Computed values

We ran r2SCAN meta-GGA on the (110) surface of Ti3Cu2 (space group I4/mmm) (4.3 Å film) and found that its nearest-neighbor distance averaged over all atoms is 2.510 Å, its slab thickness between the outermost nuclei is 2.074 Å and its minimum interatomic distance is 2.477 Å. We ran HSE06+D3(BJ) on montroydite (HgO) and found that its computed bandgap energy is 2.25 eV. As measured, it has a band gap of 1.9 eV (montroydite). When neutral antisite calcium on the zinc sublattice in ZnLaCa (space group I4mm) (27-atom cell, chemical potentials of the pure elements) is calculated with PET-OMat-S (machine-learned potential), the defect formation enthalpy ΔHf is 1.30 eV. We ran GGA-PBEsol on a sheet of WSe2 and found that its ionization potential (IP) is 5.14 eV. We ran GGA-PBEsol on a neutral vacancy on the vanadium sublattice in VS (space group P-6m2) (supercell of 36 atoms) and found that its density of states within about 0.4 eV of the Fermi energy is 0.653 states/eV per atom. We ran MACE-MPA-0 (machine-learned potential) on CuPt₅Mg₄ (space group P4/mmm) and found that its mean atomic volume is 15.4 Å^3/atom. We ran r2SCAN meta-GGA on In₂Ba₄Te₃Se₅ (space group P1) and found that its density of states within about 0.4 eV of the Fermi energy is 0.073 states/eV per atom. We ran r2SCAN meta-GGA on the (1 1 0) facet of AlPt₂Mn (space group P4/mmm) (film 12.1 angstroms in thickness) (remark: not the ground state) and found that its E_vac − EF is 4.72 eV. When MoW₂TaSe₈ (space group Cm) is calculated with r²SCAN+D3(BJ)-ATM, the density of states within about 0.4 eV of the Fermi energy is 0.252 states/eV per atom. We ran r2SCAN meta-GGA on a film, in (110) orientation, of Rh₄Ir (~8 Å thick ({210} of the parent cubic lattice), outermost Rh replaced by Co) and found that its net spin moment is 0.51 μB/atom. We ran GGA-PBEsol on the (1 0 0) facet of InRh₃ (space group I4/mmm) (film 3.9 angstroms in thickness) and found that its density of states within about 0.2 eV of the Fermi energy is 1.439 states/eV per atom. When a two-dimensional crystal of Sr₂TeBr₂ (space group R-3m) (3L) is calculated with HSE06+D3 (remark: doubtful: the cell may not be fully relaxed), the computed lowest direct band-gap energy E_dir is 4.096 eV. We ran r2SCAN meta-GGA on the (1 0 0) facet of InMg₆Ba₂ (space group C2/m) (film 15.9 angstroms in thickness) and found that its nearest-neighbor distance averaged over all atoms is 3.106 Å, its slab thickness between the outermost nuclei is 14.30 Å and its minimum interatomic distance is 2.869 Å. When hafnium on the vanadium site in Al₂VB₂O₇ (space group R32) (1 in every 4 substituted) is calculated with MN15, the computed width of the largest electronic gap close to EF is 2.502 eV, the net magnetic moment of the simulation cell (spin only) is 11 μB and the highest spin moment of any atom is 2.619 μB. When K₂TeI₂Br₂ (space group Fmmm) is calculated with TM, the electron effective mass is 0.38 m0. When the (0 0 1) facet of Sn₄Al (space group Ccce) (film 13.2 angstroms in thickness) is calculated with HSE06 hybrid DFT, the computed bandgap energy is 0.00 eV.